First-principles data

At the LDA (VWN) level, hexagonal AlBN2 (P-6m2, hexagonal) (at 2 GPa) shows a CBM effective mass of 0.67 m₀.
According to PBE+D3(BJ), rhombohedral Ge5SiN8 (R-3m, rhombohedral) has a CBM effective mass of 0.40 m₀.
At the revTPSS level, hexagonal ScB5N6 (P-62m, hexagonal) (on the lattice of AlB5N6) shows a CBM effective mass of 0.68 m₀.
At the DFT-PBEsol level, LiNbO3-type ZnGeO3 (R3c, rhombohedral) (-2% biaxial strain in the (0001) plane) shows a CBM effective mass of 0.24 m₀.
According to DFT-r2SCAN, LaYLu2O6 (P4/mmm) has a CBM effective mass of 0.77 m₀.
According to DFT-PBE, hexagonal CsRbMg2Br6 (P-6m2, hexagonal) has a CBM effective mass of 0.32 m₀.
According to DFT-PBE, tetragonal Li2CdSiTe4 (I-4, tetragonal) has a CBM effective mass of 0.61 m₀.
At the DFT (LDA) level, tetragonal SrAl2ZrO6 (I-42m, tetragonal) (at 2.5 GPa) shows a CBM effective mass of 1.27 m₀.
At the DFT-r2SCAN level, tetragonal Zn4GeSi3N8 (P-4, tetragonal) (-0.8% biaxial strain in the (110) plane) shows a CBM effective mass of 0.30 m₀.
According to DFT-PBE, ScAlO3 (R32) has a CBM effective mass of 1.89 m₀.
According to GLLB-SC, Ta3VO10 (Pm) (+2% biaxial strain in the (001) plane, other dimensions held) (remark: doubtful) has a CBM effective mass of 3.79 m₀.
At the DFT-PBE level, hexagonal Rb5CuSe3 (P-62m, hexagonal) (+3% biaxial strain in the (11-20) plane) (remark: doubtful: the gap is so narrow that the bands may be inverted) shows a CBM effective mass of 0.21 m₀.
At the DFT-r2SCAN level, akimotoite (MgSiO3) shows a CBM effective mass of 0.41 m₀.
According to vdW-DF-cx, monoclinic ZrSi3O8 (P2/m, monoclinic) (remark: doubtful) has a CBM effective mass of 0.82 m₀.
At the BLYP level, tetragonal LiZnPSe4 (I-4, tetragonal) (on the lattice of LiZnPS4) shows a CBM effective mass of 0.71 m₀.
At the DFT-PBE level, YScAlN3 (P3m1) shows a CBM effective mass of 0.29 m₀.
According to DFT-PBEsol, rhombohedral CdZn4S5 (R3m, rhombohedral) (+1.2% biaxial strain in the (10-10) plane) has a CBM effective mass of 0.16 m₀.
At the DFT-r2SCAN level, monoclinic Mg2CdSnO4 (Pm, monoclinic) shows a CBM effective mass of 0.62 m₀.
According to DFT-r2SCAN, trigonal Li2ThN2 (P-3, trigonal) (at 6 GPa) has a CBM effective mass of 1.20 m₀.
According to DFT-r2SCAN, tetragonal Pb3SnTi2O9 (P4/mmm, tetragonal) has a CBM effective mass of 0.74 m₀.
According to DFT-PBEsol, trigonal InAlP2 (P3m1, trigonal) (+2% uniaxial strain along [1-100]) has a CBM effective mass of 0.39 m₀.
Measurements on SnO2 (P42/mnm) at ambient pressure find an electron mass of 0.3 m_e (density-of-states). At the WC level, cubic SnO2 (Fd-3m, cubic) (at 1.5 GPa) shows a CBM effective mass of 0.26 m₀.
At the DFT-PBE level, Ga2AlN3 (P3m1) (+6.75% shear strain between [1-100] and [0001]) shows a CBM effective mass of 0.19 m₀.
At the DFT-PBEsol level, perovskite KZnF3 (Pm-3m) (+1% uniaxial strain along [001]) shows a CBM effective mass of 0.44 m₀.